Computed values

r2SCAN predicts that Mg3Sc4O6N2 (#139) has a net magnetic moment μ of 0.00 μB/atom.

r2SCAN predicts that Hf5Tl2B8 (#164) has a density ρ of 12.12 g/cm³, a decomposition energy (negative if stable) of 53 meV atom⁻¹, a cohesive energy E_c of 6.51 eV atom⁻¹ and a density of states at the Fermi level of 0.32 per eV per atom.